Calculated properties

Y4SiGeTe2 (P2/m), Se substituting for Te (Se_Te) (site 1 of 2), 1 out of 8 / r²SCAN / lattice parameter a: 7.326 angstrom / b lattice parameter: 4.229 angstrom / lattice constant c: 7.481 angstrom / ⟨d⟩ from the doped site to its 6 NNs: 3.081 angstrom / volume change per atom: -1.131 %
LaPt2Ag3 (P6/mmm), Sr substituting for La (Sr_La), 1 out of 6 / r²SCAN / lattice parameter a: 5.473 angstrom / lattice constant c: 4.616 angstrom / ⟨d⟩ from the doped site to its 6 NNs: 3.244 angstrom / volume change per atom: 0.255 %